Calculated properties

At the the study of doping limits (r2SCAN, against HSE06's band edges) level, aluminum iodate (P63) shows a n-type doping limit below the conduction-band bottom of 1.42 eV and a p-type doping limit above the valence-band top of 1.77 eV. According to r2SCAN+U, scaled to measurement, CaZn2F6 (P-31m) has an energy of Mn²⁺'s emission from r2SCAN+U of 2.00 eV. At the r2SCAN level, Nd2CuSn6 (Cmmm) shows a bulk modulus of 63 GPa. According to r2SCAN+U, CoMn2O3 (P-3m1) has a density of 5.71 g/cm³. At the r2SCAN+rVV10 level, the Rb3(SeH)Se (130) surface (P21/c) shows a surface energy of 0.25 J/m2. According to r2SCAN+rVV10, V3WO4(PO4)4 (P2) has an energy to sulfide it with H2S of -0.59 eV per H₂S. According to OFR2, Hf5Ge4 (Pnma) has a density of 11.93 g/cm³ and a states at Fermi level of 0.37 per eV per atom. According to G0W0 from r2SCAN, potassium sulphate (Pnma) has a computed excess of the least direct gap over the band gap by G0W0, before the exciton of 0.00 eV. At the HSE06 level, Tl2LaCl5 (Pnma) shows a computed least direct gap of 4.73 eV, a computed band gap with spin-orbit coupling of 4.40 eV, a density of 4.90 g/cm³ and an energy above competing phases of -23 meV/atom. Measurements on Tl2LaCl5 (Pnma) find a density of 5.16 g/cm³ (single crystal, Ce-doped). According to r2SCAN, the Zr54Os17 (001) surface (Immm) has a surface energy of 1.94 J/m2. At the r2SCAN level, Np2Ir3Ge (P63/mmc) shows a computed band gap of 0.00 eV. At the r2SCAN+rVV10 level, Sc2NiGe (P21/m) shows a shear modulus of 58 GPa and a Young's modulus of 146 GPa.